ordered LiBr0.5Cl0.5 (R-3m, no. 166) / DFT-r2SCAN / volume: 18.6 Å³ per atom